{"compound": "K₂H₆CoP₂O₈", "space_group": "C2/m, No. 12", "system": "neutral H vacancy (next to 1 O), 38-atom cell", "method": "BLYP", "net spin magnetic moment per cell [Bohr magnetons]": 7, "largest on-site spin moment [Bohr magnetons]": 2.847}
{"compound": "hexagonal GaInO₃", "system": "Pb on the In site, 16.7% Pb", "method": "r²SCAN", "net spin magnetic moment per cell [Bohr magnetons]": 0.938, "largest on-site spin moment [Bohr magnetons]": 0.197}
{"compound": "WO3", "space_group": "Pm-3m", "system": "Cu substituting for W, 1 in 8", "method": "GGA-PBEsol", "remark": "doubtful: the moment doesn't fit the electron count, so bands are partly filled on this k-mesh", "net spin magnetic moment per cell [Bohr magnetons]": 1.815, "largest on-site spin moment [Bohr magnetons]": 0.124}
{"compound": "MnMg₂O₃", "space_group": "C2/m, No. 12", "system": "Li on the Mg site, 1 in 8", "method": "GAM", "net spin magnetic moment per cell [Bohr magnetons]": 0.987, "largest on-site spin moment [Bohr magnetons]": 4.496}
{"compound": "IOF₃", "space_group": "P2₁2₁2₁, No. 19", "system": "Sn on the I site, 25% Sn", "method": "r²SCAN+rVV10", "net spin magnetic moment per cell [Bohr magnetons]": 1, "largest on-site spin moment [Bohr magnetons]": 0.210}
{"compound": "In₃PAs₂", "space_group": "P6₃mc, No. 186", "system": "neutral P vacancy, 36-atom cell", "method": "DFT-LDA", "remark": "doubtful", "net spin magnetic moment per cell [Bohr magnetons]": 0.330, "largest on-site spin moment [Bohr magnetons]": 0.054}
{"compound": "β′-MoO₃", "system": "Y on the Mo site (site 2 of 2), 1 in 8", "method": "r²SCAN", "remark": "doubtful", "net spin magnetic moment per cell [Bohr magnetons]": 3}
{"compound": "AlGa₆P₅As₂", "space_group": "Cm, No. 8", "system": "neutral As vacancy (site 1 of 2), 42-atom cell", "method": "r²SCAN+D3(BJ)-ATM", "net spin magnetic moment per cell [Bohr magnetons]": 1, "largest on-site spin moment [Bohr magnetons]": 0.187}
{"compound": "Mg₃S₂Se", "space_group": "Cc, No. 9", "system": "neutral Mg vacancy (site 2 of 3), 72-atom cell", "method": "GGA-PBEsol", "net spin magnetic moment per cell [Bohr magnetons]": 2, "largest on-site spin moment [Bohr magnetons]": 0.376}
{"compound": "W₄SiSe₇", "space_group": "Cm, No. 8", "system": "far pair", "method": "r²SCAN", "remark": "doubtful: the moment doesn't fit the electron count, so bands are partly filled on this k-mesh", "net spin magnetic moment per cell [Bohr magnetons]": 1.413, "largest on-site spin moment [Bohr magnetons]": 0.234}
{"compound": "alpha-PbO2-type GeO₂", "space_group": "Pbcn, No. 60", "system": "B on the Ge site, 1 in 8", "method": "GGA-PBEsol", "net spin magnetic moment per cell [Bohr magnetons]": 1, "largest on-site spin moment [Bohr magnetons]": 0.313}
{"compound": "NbTlNa₂O₄", "space_group": "I4̄2m, No. 121", "system": "Sn on the Nb site, 1 in 4", "method": "GGA-PBEsol", "net spin magnetic moment per cell [Bohr magnetons]": 1, "largest on-site spin moment [Bohr magnetons]": 0.120}
{"compound": "AlIn₆As₆Sb", "space_group": "R3m, No. 160", "system": "neutral As on the In site (site 3 of 6), 42-atom cell", "method": "r²SCAN", "net spin magnetic moment per cell [Bohr magnetons]": 0.000, "largest on-site spin moment [Bohr magnetons]": 0.000}
{"compound": "AgNi₂IrO₆", "space_group": "R3, No. 146", "system": "Co on the Ni site (3-fold site), 25% Co", "method": "HSE", "remark": "doubtful", "net spin magnetic moment per cell [Bohr magnetons]": 5, "largest on-site spin moment [Bohr magnetons]": 2.515}
{"compound": "MnAl", "space_group": "Pm-3m", "system": "In substituting for Mn, 1 in 16", "method": "HSE", "remark": "doubtful", "net spin magnetic moment per cell [Bohr magnetons]": 53.94}
{"compound": "FeCl3", "space_group": "P1", "system": "Mn substituting for Fe (site 1 of 2), 1 in 8", "method": "vdW-DF-C09", "net spin magnetic moment per cell [Bohr magnetons]": 1, "largest on-site spin moment [Bohr magnetons]": 3.631}
{"compound": "SnKFBr₂", "space_group": "P2₁/m, No. 11", "system": "neutral Br vacancy (5-fold site), 30-atom cell", "method": "rVV10", "net spin magnetic moment per cell [Bohr magnetons]": 1, "largest on-site spin moment [Bohr magnetons]": 0.068}
{"compound": "cubic FeSrO₃", "system": "Zr on the Sr site, 12.5% Zr", "method": "HSE", "net spin magnetic moment per cell [Bohr magnetons]": 33.98, "largest on-site spin moment [Bohr magnetons]": 3.904}
{"compound": "SrTiO3", "space_group": "R-3c", "system": "neutral O vacancy, 40-atom cell", "method": "HSE", "remark": "doubtful", "net spin magnetic moment per cell [Bohr magnetons]": 2}
{"compound": "Ba2MgTeO6", "space_group": "Fm-3m", "system": "Ta substituting for Te, 1 in 4", "method": "GGA-PBEsol", "remark": "doubtful", "net spin magnetic moment per cell [Bohr magnetons]": 0.290, "largest on-site spin moment [Bohr magnetons]": 0.025}
{"compound": "AlFeLa₂O₆", "space_group": "I4/m, No. 87", "system": "neutral Al vacancy, 40-atom cell", "method": "OFR2", "remark": "not the ground state", "net spin magnetic moment per cell [Bohr magnetons]": 9, "largest on-site spin moment [Bohr magnetons]": 1.937}
{"compound": "CaGeP2O8", "space_group": "C2/c", "system": "Bi substituting for Ge, 1 in 4", "method": "r²SCAN+D3(BJ)-ATM", "net spin magnetic moment per cell [Bohr magnetons]": 1, "largest on-site spin moment [Bohr magnetons]": 0.127}
{"compound": "VBa₂O₄", "space_group": "P2₁/c, No. 14", "system": "Se on the O site (site 3 of 4), 1 in 16", "method": "r²SCAN+rVV10", "net spin magnetic moment per cell [Bohr magnetons]": 4, "largest on-site spin moment [Bohr magnetons]": 0.730}
{"compound": "wakefieldite (VYO₄)", "system": "Ru on the vanadium site, 1 in 6", "method": "GGA-PBEsol", "net spin magnetic moment per cell [Bohr magnetons]": 1, "largest on-site spin moment [Bohr magnetons]": 0.603}